Calculated properties

| Crystal | Method | Remark | Log10 of the forward rate constant in s⁻¹ (200 °C, per site at unit coverages) | Log10 of the forward rate constant in s⁻¹ (300 °C, per site at unit coverages) | Log10 of the forward rate constant in s⁻¹ (400 °C, per site at unit coverages) | Log10 of the backward rate constant in s⁻¹ (300 °C, per site at unit coverages) |
|---|---|---|---|---|---|---|
| *C2H4 + *O → *CH2CH + *OH on Ru(10-11) | harmonic transition-state theory on r²SCAN+rVV10//rev-vdW-DF2 | the same calculation in rev-vdW-DF2 missed its lab check on barriers | 1.3 | 3.4 | 4.8 | 5.2 |